formula	case	theory	remark	area-normalised count of contacts from film oxygen to electrode ruthenium [per nm²]	d_min(O_film–Ru_electrode) [angstrom]	average O(film)–Ru(electrode) bond length [angstrom]	area-normalised count of contacts from film scandium to electrode ruthenium [per nm²]	d_min(Sc_film–Ru_electrode) [angstrom]	average Sc(film)–Ru(electrode) bond length [angstrom]
polar Pca2_1 Hf0.5Zr0.5O2(111) slab between the (0001) faces of two ruthenium electrodes shorted together	6 cation planes thick, ordered alloy, hcp Ru strained to fit the film, abrupt single-domain model, polarization counted from cubic fluorite, with Sc in place of all the outermost cations and 1/2 O removed for each outermost cation at its top interface, polarized toward the top interface, at the interface that the polarization points toward	r2SCAN+rVV10	not checked against measurements	6.6	2.13	2.18	28.7	2.86	3.20